DFT-PBEsol gives W_6 cluster on the clean TaC(100) surface (prior to any reaction with the substrate) (remark: the same calculation in r2SCAN+rVV10 missed its lab check; a larger cell may hold a lower, longer shape) an energy of the heaped or upright form less the flat-lying form of 0.68 eV.
r²SCAN ΔSCF on HSE06 geometries predicts that a Si atom (bonded to 1 O at 1.72 Å and 2 Si at 2.40 Å; 0.0 Å from the defect's centre; 0.2 Å into the Si from the Si/SiO2 interface at the channel's upper face) at a Si dangling bond (backed by two Si and one O) (charge -1; 0.2 Å into the Si from the Si/SiO2 interface at the channel's upper face) in a stack of HfO2/SiO2 on Si(001) (model 2) (remark: atoms' shifts narrowly missed their lab check; one small model of the interface; the frozen core made Si's shifts 12% too large in test molecules) has a Si 2p core-level shift relative to the same atom in the defect-free structure of -1.66 eV.
DFT-r2SCAN gives S on Si's site next to Sb on Si's site in diamond cubic Si (Fd-3m) (charge 0, C3v symmetry) an average distance between the defect S and its 3 neighbouring Si atoms in a supercell of 64 lattice sites of 2.318 Å and a total spin magnetic moment of 1 μ_B.
DFT-r2SCAN predicts that an O atom (bonded to 1 In, 1 Ga and 1 Zn; to 2 In, 1 Ga and 1 Zn without the defect; 2.91 Å from the defect) at an O vacancy holding two H (charge 0; as two H on metals; the missing O was bonded to 1 In, 1 Ga and 1 Zn; nearest metals Zn at 2.1 Å, In at 2.1 Å, Zn at 2.7 Å, Ga at 3.0 Å and Ga at 3.1 Å) in a-InGaZnO4 (cooling rate 3 K/ps) (remark: such values missed their lab check; a learned potential made the glass) has an electric quadrupole coupling constant C_Q of the O-17 nucleus of 5.59 MHz and an EFG asymmetry parameter η of 0.47.
ωB97M-V//ωB97X-D3(BJ) gives gaseous As(NMe2)2 (name: bis(dimethylamido)arsenic) an As 4p contribution to the orbital from which the electron is removed in vertical ionisation of 69 %, a N 2p contribution to the orbital from which the electron is removed in vertical ionisation of 22 %, a H 1s contribution to the orbital from which the electron is removed in vertical ionisation of 5 % and an rms radius of the hole orbital for vertical ionization of 1.9 Å.
LAK on r²SCAN geometries gives a Ga atom (neighbours O at 1.82, 1.84, 1.88 and 1.88 Å; nearest metal Ga at 3.11 Å; 4.18 Å from the defect) at an O vacancy (charge +1; the missing O was bonded to 3 Ga; nearest metals Ga at 1.7 Å, Ga at 2.5 Å, Ga at 2.6 Å, Ga at 3.6 Å and Ga at 3.6 Å) in Ga2O3 in the amorphous state (remark: a learned potential made the glass; this form is never the stable one in HSE06) a s-like net spin within the atom's PAW radius of 0.004 electrons, an atomic p spin population (PAW sphere) of 0.003 electrons and a local d spin magnetization in the PAW sphere of 0.001 electrons.
RPBE//rev-vdW-DF2 gives the reaction cyclo[C(CHCH)CHCHCHCHCH]* + O* → cyclo[C(CHC)CHCHCHCHCH]* + OH* on Mo(111) (remark: not checked against measurements) a reaction energy relative to isolated adsorbed species, without coadsorbate interactions of -0.26 eV.
r²SCAN+rVV10 gives the added Ir atom (originally bonded to 3 Ir) carrying 3 hfac on Ir(111) + adatom (1.59 nm² surface cell) a q_Bader(Ir) of 1.31 e, a total ligand charge by Bader partitioning of -2.78 e, a distance the Ir atom is displaced outwards of 0.54 Å, a shortest bond length between the Ir atom and the surface of 2.59 Å and a number of bonds still linking the Ir atom to the surface of 1.
HSE06 on r²SCAN geometries gives an H atom (neighbours Zn at 1.70 Å (which has 4 O), In at 1.82 Å (5 O); nearest O at 2.62 and 2.65 Å) at an O vacancy holding one H (charge +1; as H on metal; the missing O was bonded to 1 In, 1 Ga and 2 Zn; nearest metals In at 1.9 Å, Zn at 2.0 Å, Zn at 2.1 Å, Ga at 2.2 Å and Ga at 3.6 Å) in In-Ga-Zn oxide (amorphous, 2:1:1 metal atomic ratio) (remark: such values missed their lab check, which had only other elements; a learned potential made the glass) a nuclear quadrupole coupling constant C_Q of ²H of 0.087 MHz and an EFG asymmetry parameter η of 0.02.
HSE06 on r²SCAN geometries predicts that a Zn atom (bonded to 4 O; 3.65 Å from the defect) at interstitial H (charge +1; as a hydroxyl; nearest metals Zn at 2.5 Å, Zn at 2.5 Å, Zn at 2.5 Å, Zn at 2.6 Å and Zn at 2.7 Å) in amorphous In-Zn oxide (In:Zn = 1:3) (remark: such values missed their lab check; a learned potential made the glass) has a ⁶⁷Zn C_Q of -13.1 MHz.
PBEsol ΔSCF on r²SCAN+rVV10 geometries predicts that a C atom (in a molecule with no bond to the surface; bonded to 3 H and C; one of 2 alike) of intact adsorbed SiMe3(NEt2) on α-cristobalite SiO2(101) with 4.9 single silanols per nm² (coverage 0.61 per nm²) (remark: not checked against measurements) has a core-level C 1s binding-energy shift (relative to C bonded to 3 H and C in gaseous SiMe3(NEt2)) of -0.05 eV.
RPA@PBEsol on r²SCAN+rVV10 geometries predicts that an antiparallel bilayer of boron phosphide on MoS2 midway between AbA Ba and AbA Cb stacking (stacking written from the bottom layer up, anion sites capitalized, lattice mismatch fully accommodated by strain) (remark: not checked against measurements; sensitive to the layer spacing, which this method didn't relax) has an energy relative to AbA Ba stacking of -4.65 meV per unit cell.
r²SCAN+rVV10 predicts that Gd-doped monoclinic HfO2 (P21/c) with Gd on 12.5% of cation sites and charge-compensating vacancies on 3.12% of O sites (in-plane cell vectors of the polar phase's (001) plane scaled by -2% biaxial strain, own orientation of lowest energy, one special quasi-random Hf28Gd4O62 cell) has an effective coordination number of Gd of 6.6, a mean bond length at Gd sites of 2.290 Å, an effective coordination number of Hf of 6.4, a mean bond length at Hf sites of 2.102 Å, an effective coordination number of O of 3.3 and a mean bond length at O sites of 2.115 Å.
CCSD(T)//ωB97X-D3(BJ) predicts that gaseous IrF(CO) (name: carbonylfluoroiridium) (remark: not checked against measurements) has a first vertical ionization energy of 10.19 eV, a first adiabatic ionization energy of 9.74 eV, an E(neutral) − E(anion) with both at the neutral equilibrium geometry of 3.03 eV, an adiabatic electron affinity (EA_a) of 3.20 eV and an E(neutral) − E(anion) at the anion's equilibrium geometry of 3.33 eV.
DFT-HSE06 predicts that a v_Ge center in alpha-quartz germania (P3_121) (charge -1, spin 1/2, about C1 symmetry, nucleus: Ge with 4 O at 1.73 to 1.74 Å, 4.42 Å from the atom with the most spin) (remark: this charge is never the stable one) has a spin density integrated over the atom's Voronoi cell of -0.001 electrons.
scalar-relativistic ωB97M-V predicts that an isolated neutral Na–Rh atom pair (lowest electronic state found, relative to the separated-atom limit) (remark: not checked against measurements) has an interatomic potential at 0.2 Å of 9177.6 eV, an interatomic potential at 0.25 Å of 5640.1 eV, an interatomic potential at 0.3 Å of 3678.2 eV, an interatomic potential at 0.35 Å of 2533.8 eV, an interatomic potential at 0.4 Å of 1820.6 eV and an interatomic potential at 0.45 Å of 1327.6 eV.
DFT-r2SCAN predicts that F_C-C_Si in 4H-silicon carbide (P6_3mc) (4H polytype, charge -1, Cs symmetry, local vibrational mode: the only one, mostly of atoms other than the defect's C and F, in a phonon gap) (remark: its lab check passed, but had no case like this) has a wave number within the harmonic approximation of 720 cm-1 and a harmonic wavenumber ν̃ with the defect's carbon-12 atom replaced by carbon-13 of 719 cm-1.
r²SCAN+rVV10 gives cobalt-doped HfO2 in the polar Pca2_1 phase, Co on 3.12% of cation sites with compensating V_O on 1.56% of O sites (zero stress, one Hf31CoO63 special quasirandom structure (SQS)) a Q_Bader(Co), mean of 1.36 e, a Q_Bader(Hf), mean of 2.73 e and a Q_Bader(O), mean of -1.36 e.
ωB97M-V/SMD//B3LYP-D4 gives the first transition state in the aqueous cleavage of the Si-O bond of Si(CH3)3-OSiH3 (a cluster model of a low-k organosilicate) by HF2⁻ (3 further explicit waters, etchant at 1 mol/L, associative path; at this point: Si-F forms) a Wiberg bond order (WBO) of the silicon–oxygen bond to the leaving group of 0.51, a central Si atomic charge (IAO) of 1.52 e, an IAO charge q(O) of the leaving atom of -0.97 e and a Wiberg index of the developing Si···F bond of 0.18.
ωB97M-V/C-PCM//B3LYP-D4 predicts that neutral aqueous hydrolysis of the Si-O bond in the HSQ model cluster SiH(OSiH3)2-OSiH3 (pure water, 3 explicit water molecules added, via the associative pathway) (remark: this method missed its lab check) has a G_rel of the reactant complex (RC) at 25 °C, with the infinitely separated reactants set to zero of 31.5 kJ mol⁻¹, a G_rel of the 1st TS (forming Si–O bond, 25 °C, zero at separated reactants) of 59.7 kJ mol⁻¹, a Gibbs free energy of the first intermediate (adduct) relative to the separated reactants at 25 °C of 60.2 kJ mol⁻¹, a G(INT2, adduct) − G(separated reactants) at 25 °C of 93.9 kJ mol⁻¹ and a Gibbs energy ΔG of the post-reactive complex relative to the reactants at infinite separation (25 °C) of 36.6 kJ mol⁻¹.
r²SCAN-D4//ωB97X-D3(BJ) predicts that gaseous Ru(O2CH)2⁺ (quartet, cation of: bis(formato)ruthenium) has an electronic energy of the S = 1/2 state relative to the S = 3/2 state of 0.24 eV.
r²SCAN+rVV10 gives the reaction [C2H5O]* + HfI4 → I* + [C2H5O]HfI3 at a full inhibitor layer of ethanol (bound by EtOH → C2H5O* + ½ H2; 6.7 per nm²) on W (110), bare (1.48 nm² supercell) (remark: not checked against measurements) a reaction energy with the products still adsorbed, referenced to the separated reactants of -0.82 eV.
DFT-HSE06 gives a P_O center in monoclinic hafnia (oxygen site having 4 hafnium neighbours, mean distance 2.20 Å, excess of spin-up over spin-down worth 1 μB at charge +4 and 0 μB at charge +3) (remark: it has rearranged away from the named sites; one charge is never the lowest (negative U)) a (+4/+3) defect level above the top of the valence band of 1.71 eV and a (+4/+3) defect level below the bottom of the conduction band of 4.01 eV.
r²SCAN-D4//ωB97X-D3(BJ) gives gaseous Mo(EtCp)2H (name: bis(ethylcyclopentadienyl)hydridomolybdenum) (remark: not checked against measurements; a ground state's spin is unsure) a first adiabatic ionization energy of 5.78 eV.
ωB97M-V//r²SCAN+rVV10 predicts that TiCl4 adsorption complex on hydroxylated α-Al2O3(0001) (5.1 terminal OH/nm², 5.1 bridging OH/nm²) (adsorbed as the whole molecule, 0.73 per square nanometre) (remark: not checked against measurements) has an adsorption energy, defined as E(adsorbate/surface) − E(surface) − E(free adsorbate) of -1.10 eV.
r²SCAN+rVV10 gives the polar Pca2₁ phase of Hf0.5Zr0.5O2 with 12.5 cat.% La and 12.5 cat.% Ta (zero stress, one Hf12Zr12La4Ta4O64 special quasirandom structure (SQS)) (remark: the polar phase is strongly distorted) a mass density of 8.138 g/cc and an effective infrared-active mode frequency of 223 cm-1.
PBEsol + Boltzmann transport with a constant relaxation time gives Rh5Mg2GeB2 (P4/mbm) (r2SCAN lattice parameters and atomic positions) (remark: the same calculation in r2SCAN missed its lab check on Hall coefficients for a constant mean free path) an ordinary RH (B ∥ a, B → 0, 295 K) of 11.6 ×10⁻¹⁰ m³/C, an initial slope dρ_H/dB of the ordinary Hall resistivity at 295 K for B ∥ c (negative if electron-like) of 7.54 ×10⁻¹⁰ m³/C and a directional mean of the ordinary Hall coefficient for ωcτ ≪ 1 at 295 K (RH < 0 for electrons) of 10.2 ×10⁻¹⁰ m³/C.
DFT-HSE06 predicts that Al on Si's site in zinc-blende GeSi (F-43m) (remark: not checked against measurements) has a highest thermodynamically stable charge state of 0.00 e and a minimum stable charge q_min of -1 e.
rev-vdW-DF2 predicts that an adlayer of NH on Si-terminated Mo5Si3(110) (1.01 nm² cell) (remark: the surface itself rearranges) has a WF at 11.9 per nm² of 2.33 eV, a Bader net charge per adsorbed species (mean) at 11.9/nm² of -1.38 e, a WF at 13.9 per nm² of 2.53 eV, a Bader net charge per adsorbed species (mean) at 13.9/nm² of -1.38 e, a WF at 16.9 per nm² of 2.77 eV and a Bader net charge per adsorbed species (mean) at 16.9/nm² of -1.38 e.
r²SCAN-D4//ωB97X-D3(BJ) predicts that the gas-phase ion-pair formation e⁻ + NiFCl → NiCl⁺ + F⁻ + e⁻ (remark: not checked against measurements) has a thermodynamic threshold energy at 0 K of 10.64 eV.
rev-vdW-DF2 gives SiH3SiH2 adsorbed on the Rh(111) surface precovered with 6.0 × 10^14 Cl atoms/cm² (surface cell area 1.01 nm²) (remark: this method missed its lab check on clean surfaces; a bond is so stretched that an adsorbate may be little more than its pieces; an adsorbed state may be short-lived) a ΔE_form (ref. SiH4(g) and H2(g)) of -2.90 eV.
PBE0-D3(BJ)//ωB97X-D3(BJ) gives the gas-phase electron–SnOF2 collision process yielding the SnOF⁺ fragment ion, a neutral F atom and 2 free electrons (remark: not checked against measurements; a ground state's spin is unsure) a thermodynamic threshold energy at 0 K of 13.67 eV.